DFT results

Ni7SiAl8 (space group I4/mmm), close pair by GGA-PBEsol -> average DOS within approximately ±0.4 eV of the Fermi level 0.333 states/eV per atom, energy change ΔE on forming the pair from isolated defects 0.080 eV
trigonal bismuth trifluoride, (0001) facet, 3.6-Å-thick slab by GGA-PBEsol -> valence band maximum below the vacuum level 8.19 eV
HfTaNb (space group P3m1) by r²SCAN -> average DOS within approximately ±0.2 eV of the Fermi level 1.248 states/eV per atom, average Fermi velocity 3.203 10⁵ m/s
YInGa4N6 (space group #8) by PET-OMat-S (machine-learned potential) -> enthalpy of formation -0.58 eV per atom
ordered In0.25Al0.75N (space group #6) by HSE06@PBE -> calculated largest E_g near the Fermi energy 3.341 eV, calculated energy of the lowest unoccupied state relative to the highest occupied state 3.341 eV
Pt4ZnAu3 (space group #42) by LDA (remark: doubtful: it includes the strain energy of another functional's geometry) -> alloy formation enthalpy from the Pmmn parent compounds PtZn and PtAu -15.31 meV atom⁻¹
MgAl2Se4 (space group #121), P_Se, substituted fraction x = 1/20 by HSE (remark: doubtful) -> calculated largest E_g near the Fermi energy 1.760 eV
Co2PdNi6 (space group #12) by GGA-PBEsol (remark: without LO-TO splitting) -> ω_max(Γ) 279 1/cm
barium zincate (space group #63), neutral O_i, 32 atoms per supercell by r²SCAN -> maximum host-atom displacement 0.711 angstrom
CaPb4S5 (space group #71) by r²SCAN -> unit cell dimension a 4.180 angstrom, b lattice parameter 5.929 angstrom, unit cell dimension c 21.02 angstrom
Rb5Co2O4 (space group #2), Fe_Co (3-fold site), substituted fraction x = 1/8 by r²SCAN0 (remark: doubtful) -> calculated largest E_g near the Fermi energy 3.311 eV
CaZnP (space group #12), (001) facet, 12.5-Å-thick slab by HSEsol -> calculated E_g^dir 1.425 eV
SnGe2SiSe7S (space group #1) by GGA-PBEsol -> harmonic average of the effective mass of holes over crystal directions 0.453 m_0, G_H 10.94 GPa, E_VRH 27.23 GPa, highest Γ-point phonon frequency of the simulation cell 501.5 1/cm, alloy formation enthalpy from the P2 parent compounds SnGe2SiSe8 and SnGe2SiS8 -2.273 meV atom⁻¹, Hill-averaged Poisson ratio 0.244
Fr2MoOCl5 (space group #107) by SOGGA (remark: doubtful) -> calculated largest E_g near the Fermi energy 0.998 eV
YPd4Au3 (space group #51) by GGA-PBEsol -> average DOS within approximately ±0.4 eV of the Fermi level 0.352 states/eV per atom
ordered W0.5Mo0.5C (space group #44), Se_C (next to 4 Mo and 2 W), substituted fraction x = 1/16 by r²SCAN+SOC -> average DOS within approximately ±0.4 eV of the Fermi level 0.172 states/eV per atom
Al3PAs2 (space group #12) by HSE -> mean atomic volume 17.4 Å^3/atom
RhClI2, Se_I in a sheet, substituted fraction x = 1/16 by GGA-PBEsol -> EA 5.12 eV
Fr2LaAgBr6 (space group #225), Cl_Br, substituted fraction x = 1/18 by GGA-PBEsol -> substitutional energy -0.29 eV
Sc5InAl2 (space group #140), neutral In_Sc (12-fold site), 32 atoms per supercell by r²SCAN+SOC -> average DOS within approximately ±0.4 eV of the Fermi level 0.907 states/eV per atom
Mg3Y3CuGe2 (space group #189) by PET-MAD-S 1.6 (machine-learned potential) -> mean atomic volume 21.6 Å^3/atom
YHf2Zr3N6 (space group P-1), neutral N interstitial, 36-atom cell, from the pure elements by r²SCAN -> ΔE_f 2.49 eV
ordered Sc3Te0.5Se0.5 (space group #38) by HISS+SOC -> calculated E_gap 0.00 eV
Ca2SiO4 (space group C2/c), (010) surface, 11.0 Å film by r²SCAN+D3(BJ) -> EA 2.44 eV
Ni3GeS4 (space group #121) by BEEF-vdW -> average DOS within approximately ±0.4 eV of the Fermi level 0.765 states/eV per atom
Sc2Co2Si (space group #15) by r²SCAN+rVV10 -> average DOS within approximately ±0.2 eV of the Fermi level 0.831 states/eV per atom
Ti4CoSn (space group #124) by r²SCAN -> average DOS within approximately ±0.4 eV of the Fermi level 1.195 states/eV per atom
TiMoC (space group #160), B_C (site 2 of 2), substituted fraction x = 1/8 by r²SCAN+SOC (remark: doubtful: it includes the strain energy of another functional's geometry) -> substitutional energy 0.70 eV
Nb8In (space group #139), (110) facet, 20.8-Å-thick slab by r²SCAN+rVV10 -> E_vac − E_F 4.66 eV
Y3Zn2Si4 (space group C2/m), (001) surface, 15.7 Å film by r²SCAN -> average DOS within approximately ±0.2 eV of the Fermi level 0.333 states/eV per atom
Hf5NbN6 (space group #187), O_N (site 3 of 3), substituted fraction x = 1/24 by MACE-MPA-0 (machine-learned potential) -> substitutional energy -0.99 eV
BaAu3Si (space group #146), neutral V_Si, 35-atom supercell, referenced to the pure elements by HSE (remark: doubtful: it includes the strain energy of another functional's geometry) -> ΔE_f 1.38 eV